## Ti₂CuAl₂ [I4mm, #107]
r²SCAN results
mean atomic volume: 15.0 Å^3/atom

## Hf2V3Ag [R-3m]
MACE-MPA-0 (machine-learned potential) results
remark: without LO-TO splitting
highest optical phonon frequency at Γ: 242 cm⁻¹

## Mg₂PN₃ [Cmc2₁, #36], +1% [001] uniaxial strain, lateral dimensions fixed
r²SCAN results
lowest zone-centre optic mode frequency (negative when imaginary): 237.7 cm⁻¹
mean electronic dielectric constant ε_∞: 3.979
directionally averaged long-wavelength refractive index: 1.995

## InCuHfSe₃ [Cmcm, #63]
r²SCAN results
formation energy per atom: -0.94 eV per atom

## TlMnF₆ [R-3, #148]
PET-OMat-S (machine-learned potential) results
mean atomic volume: 15.5 Å^3/atom

## Ga4Al2PSb5 [P3m1]
r2SCAN+rVV10+SOC results
mean atomic volume: 27.3 Å^3/atom

## HfPdAgAl [F-43m, #216], 5 GPa
LDA results
N(E) within ~0.2 eV of E_F: 0.379 states/eV per atom
average band velocity magnitude at E_F: 5.306 10⁵ m/s

## MgHg₃O₄ [P-43m, #215]
MACE-MPA-0 (machine-learned potential) results
remark: without LO-TO splitting
highest optical phonon frequency at Γ: 469 cm⁻¹